When the NbN/Al0.86B0.14N/NbN stack in short circuit ((0001)-oriented wurtzite film, N-terminated (111) electrodes) (8 cation planes thick, ordered alloy with zigzag chains of the rarer cation, rock-salt NbN strained to fit the film, single domain, at the interface that the polarization points away from) is calculated with r2SCAN+rVV10 (remark: not checked against measurements; an electrode reconstructed; an interface reacted), the 2D density of N(film)···Nb(electrode) close contacts is 10.8 per nm², the minimum distance between N in the film and Nb in the electrode is 1.91 Å, the average N(film)–Nb(electrode) bond length is 2.23 Å, the 2D density of B(film)···Nb(electrode) close contacts is 1.8 per nm², the minimum distance between B in the film and Nb in the electrode is 2.60 Å and the average B(film)–Nb(electrode) bond length is 2.60 Å. When O_i near the Al2O3/GaN(0001) interface (5.4 Å into the GaN from interface 2, the N face, (000-1), of GaN against Al2O3, bonded to 4 Ga at charge +2, bonded to 2 Ga + 1 N at charge 0, Fermi level at the VBM of GaN, against O2 molecules) is calculated with DFT (r2SCAN) (remark: one site in one model; not checked against measurements), the defect formation energy in charge state 0 is 1.74 eV. When a single Pt adatom on Ag(110) is calculated with DFT (PBEsol) (remark: the same calculation in r2SCAN+rVV10 missed its lab check on metal adatoms; the adatom is metastable, as it's lower once it enters or rearranges the surface), the energy change on adsorbing an isolated atom on the surface (negative if bound) is -5.323 eV. We ran hybrid DFT (HSE06) on a carbon-for-aluminum substitution in Al4Sb3As in #215 (chemically ordered alloy) (remark: this method missed its lab check) and found that its highest stable charge state is 1 e and its lowest charge state that is stable is -1 e. When the reactant complex of the gas-phase reaction Mo(MeCp)(CO)(NO) + SiH3NHSiH3 → MoH(N(SiH3)2)(MeCp)(CO)(NO) (singlet; second reactant: a molecular model of an imide bridge; surface modeled: silicon nitride) is calculated with PBE0-D3(BJ)//ωB97X-D3(BJ) (remark: not checked against measurements), the H − H(separated reactants) at 298 K is -168.5 kJ mol⁻¹. We ran HSE06 ΔSCF on r2SCAN geometries on a Zn atom (neighbours O at 1.91, 1.96 and 2.11 Å; H at 1.56 Å; nearest metal Ga at 2.88 Å; 1.56 Å from the defect) at an O vacancy holding one H (charge -1; as H on metal; the missing O was bonded to 1 In, 1 Ga and 1 Zn; nearest metals Ga at 1.6 Å, In at 1.9 Å, Zn at 1.9 Å, Ga at 3.2 Å and In at 3.5 Å) in amorphous InGaZnO4 (cooled at 3 K/ps) (remark: not checked against measurements; a learned potential made the glass; metals trap two of the electrons, and in HSE06 such forms are almost never as stable as charge +1; includes a lasting rearrangement of the glass; without the cell's charged background, about 0.2 eV higher per unit of positive charge) and found that its Zn 2p binding energy relative to the average for zinc in the defect-free film is -0.12 eV. We ran RPBE//rev-vdW-DF2 on the reaction H2* + Cl* → HCl* + H* on Al-terminated RuAl(100) precovered with 5.6 Cl per nm² (slab area 1.07 × 10⁻¹⁴ cm² per cell) (remark: not checked against measurements; an adsorbed state may be short-lived; the search may have missed a lower arrangement of the layer) and found that its ΔE of reaction with adsorbates at infinite separation is 0.53 eV. We ran r2SCAN+rVV10 on a C atom (in C9H17HfN2; bonded to 3 H and N; 2.7 Å above the adsorbate-free surface's top heavy atom; one of 2 alike) of reacted HfCp(NMe2)3 (split into C9H17HfN2 (on Al and N) and C2H6N (on Al)) on bare AlN(10-10) (coverage 0.59 per nm²) (remark: other products may be lower) and found that its smallest bonded C–H distance is 1.08 Å, its length of the longest carbon–hydrogen bond is 1.10 Å and its internuclear distance of the carbon-nitrogen bond is 1.48 Å. When the aqueous conversion of [Mn(H2PO4)2(H2O)4] (octahedral, sextet, ligand bound by 2 phosphoryl O, protonated at phosphoryl O ×4) to [Mn(H2PO4)2(H2O)3] (trigonal bipyramidal, sextet, ligand bound by 2 phosphoryl O, protonated at phosphoryl O ×4) (balanced by liquid water; ligand, in any protonation state: phosphate) is calculated with r2SCAN-D4/SMD//B3LYP-D4 with no outer waters (remark: not checked against measurements), the standard free energy change ΔG° at 25 °C is 17.0 kJ mol⁻¹. We ran DFT (r2SCAN) on an In atom (bonded to 5 O; 3.63 Å from the defect) at an O vacancy with one H 3.2 Å away (charge -1; as H on metal; the missing O was bonded to 4 Zn; the metals nearest to the vacant site are Zn at 1.5 Å, Zn at 1.6 Å, Zn at 2.0 Å, Zn at 2.7 Å and Zn at 3.2 Å) in amorphous In-Zn-O with In:Zn = 1:3 (remark: not checked against measurements; a learned potential made the glass; it may ionize in a larger cell; metals trap two of the electrons, and in HSE06 such forms are almost never as stable as charge +1; without the cell's charged background, about 0.2 eV higher per unit of positive charge; with the core hole its sign may differ) and found that its initial-state In 1s core-level binding energy shift relative to the In average in the defect-free film is 0.10 eV and its initial-state In 1s core-level binding energy shift relative to the same atom in the defect-free structure is -0.01 eV. We ran r2SCAN+rVV10 on antipolar orthorhombic (Pbca) HfO2 with La on 6.25% of the cation sites and V on 6.25% of the cation sites (stress-free, one quasi-random Hf28La2V2O64 cell) and found that its crystal volume per cation-sublattice site is 33.29 Å3. When a W atom (in Cl3H2NW; bonded to N and 3 Cl, and to 2 O of the surface) of the adsorbed product of the step O-WCl4* + NH3 → O-WCl3(NH2)* + HCl (earlier: WCl5 binds at O-H and loses Cl as HCl) on α-cristobalite SiO2(101) with 4.9 single silanols per nm² (coverage 0.61 per nm²) is calculated with r2SCAN ΔSCF on r2SCAN+rVV10 geometries (remark: not checked against measurements; the product may have lower forms; about the mean of a spin-split line; less sure for a transition metal in a compound), the W 4f7/2 binding energy shift relative to W bonded to 6 F in gas-phase WF6 is -5.25 eV, the W 4f7/2 initial-state shift vs. W bound to 6 F in WF6(g) is -3.47 eV and the final-state component ΔE_final of the W 4f7/2 shift from W bonded to 6 F in WF6 gas is -1.78 eV. We ran optB88-vdW//rev-vdW-DF2 on HCOOH* → HCO* + OH* on C6H6-precovered Mo(321) (1.2 C6H6/nm²) (slab area 1.67 × 10⁻¹⁴ cm² per cell) (remark: the same calculation in rev-vdW-DF2 missed its lab check on clean surfaces' barriers) and found that its intrinsic activation energy of the surface step, from the adsorbed reactant is 0.18 eV and its Ea of the reverse step, with the products adsorbed apart as the reference is 1.91 eV. When an O atom (bonded to 2 In and 1 Ga; 2.67 Å from the defect) at an O vacancy holding two H (charge 0; as two H on metals; the missing O was bonded to 1 In and 2 Ga; nearest metals Ga at 1.6 Å, Ga at 2.1 Å, In at 2.4 Å, Ga at 3.2 Å and Ga at 3.6 Å) in amorphous In-Ga-O with In:Ga = 1:5 is calculated with DFT (r2SCAN) (remark: not checked against measurements; a learned potential made the glass; with the core hole its sign may differ), the initial-state O 1s core-level binding energy shift relative to the O average in the defect-free film is -0.48 eV and the initial-state O 1s core-level binding energy shift relative to the same atom in the defect-free structure is -0.04 eV. We ran vdW-DF2 on SiH2(NHtBu)2 adsorbed on bare Pd(111) (coverage 0.61 per nm², reacted: split into SiC8H20N2 (on Pd) and 2 × H (on Pd), 2 Si-H bonds opened) and found that its shortest interfacial Si-Pd bond, adsorbate Si to substrate Pd is 2.35 Å. We ran RPBE//rev-vdW-DF2 on SiH2Cl2* dissociation to SiHCl2* + H* on the (111) face of Si-terminated CoSi2 carrying 1.8 PF3 per nm² (slab area 1.12 × 10⁻¹⁴ cm² per cell) (remark: the reactant is unbound in this method, so this means little) and found that its intrinsic activation energy of the surface step, from the adsorbed reactant is 0.63 eV. We ran DFT (r2SCAN) on a Ga atom (neighbours O at 1.85, 1.88 and 1.88 Å; H at 1.66 Å; nearest metal Ga at 2.97 Å; 1.66 Å from the defect) at an O vacancy holding two H (charge 0; as two H on metals; the missing O was bonded to 3 Ga; nearest metals Ga at 1.8 Å, Ga at 1.9 Å, Ga at 2.0 Å, Ga at 2.8 Å and Ga at 3.2 Å) in amorphous-phase Ga2O3 (remark: not checked against measurements; a learned potential made the glass; with the core hole its sign may differ) and found that its initial-state Ga 1s core-level binding energy shift relative to the Ga average in the defect-free film is 0.32 eV and its initial-state Ga 1s core-level binding energy shift relative to the same atom in the defect-free structure is 0.32 eV. We ran DFT (PBEsol) on nickel at the coincidence-lattice interface of rhodium (111) with the nitrogen-terminated (0001) face of WC-type TaN (areal solute density 1/1.00 nm⁻², commensurate 16:13 surface cells, θ = 13.9°, ε(TaN) = 1.5%, 1.5%) (remark: not checked against measurements; an idealized interface, with no sites tried inside the TaN) and found that its solute binding energy at the most stable site relative to a substitutional site in bulk Rh, negative if bound is -0.43 eV. We ran ωB97M-V/C-PCM//B3LYP-D4 on the aqueous-phase reaction of HF plus H3O⁺ with the indium silicate model cluster In(OH)2(H2O)–OSi(OH)3 that breaks the In–O bond (3 additional explicit water molecules, 1 M preassociated etchant, incoming ligand binds to the metal first) (remark: this method missed its lab check; includes the metal's uptake of water; the metal may hold too few waters; forms with a further bridge, which can be much lower, were left out) and found that its Gibbs free energy of the product complex relative to the separated reactants at 25 °C is -108.8 kJ mol⁻¹. We ran DFT (r2SCAN) on Cu on Ga's site next to interstitial Li in zinc-blende GaAs in F-43m (charge -1, C3v symmetry, local vibrational mode: the 2nd highest of 2, 2-fold degenerate) and found that its mode frequency (harmonic) is 340 cm⁻¹, its vibrational wavenumber in the harmonic approximation using a cell with 64 sites and a single k point is 348 cm⁻¹ and its harmonic frequency with ⁶Li replacing ⁷Li at the defect's Li site is 361 cm⁻¹. We ran HSE06 (relaxed in HSE06) on Cl_O in amorphous In-Zn oxide (In:Zn = 5:1) (remark: a learned potential made the glass; not checked against measurements; the sites that gave a value needn't be typical; some of the neutral vacancies are shallow in r2SCAN, and may ionise in a larger cell) and found that its standard deviation over sites of the Fermi level, counted upwards from the conduction band minimum, at which the ion takes two electrons and parts into a neutral O vacancy and a distant ion (charge +1) is 0.51 eV. We ran r2SCAN+rVV10 on wurtzite Al0.75Sc0.25N:O with 6.25% anion-site substitution and 2.08% of cation sites vacant for charge compensation ((0001) film with εxx = εyy = +2% in the film plane, one Al35Sc12N45O3 SQS supercell, all dipoles reversed together via the layered hexagonal structure) (remark: this method missed its lab check; real films switch at far lower fields) and found that its forward intrinsic coercive field (maximum-slope estimate from the switching path) is 19.3 MV/cm and its intrinsic coercive field from the maximum slope of the switching path, backward is 17.7 MV/cm. When N2 adsorbed on Ir(111) with a precoverage of 7.8 CO nm⁻² (slab area 1.03 × 10⁻¹⁴ cm² per cell) is calculated with rev-vdW-DF2, the net QTAIM charge on the adsorbate is -0.16 e, the ΔΦ (after minus before adsorption) is -0.02 eV and the top harmonic vibrational frequency of the adsorbed species is 2146 cm⁻¹. We ran r2SCAN+rVV10 on adsorbed ClF3 on the Si0.5Ge0.5(100)-2×1 surface with singly Cl-terminated dimers (one Cl per dimer atom) (intact molecule, surface coverage 0.82 nm^-2) (remark: one random arrangement of the alloy; at best metastable, as a reacted form is lower in r2SCAN+rVV10) and found that its distortion energy of the surface on adsorption is 0.15 eV, its E(adsorbate in adsorbed geometry) − E(relaxed free adsorbate) is 0.16 eV, its interaction term of the adsorption energy, with adsorbate and surface in their deformed geometries is -0.79 eV, its E_ads,nl (nonlocal dispersion part of the adsorption energy) is -0.25 eV, its change in zero-point vibrational energy on adsorption is 0.01 eV and its top harmonic vibrational wavenumber of the adsorbate is 660 cm⁻¹.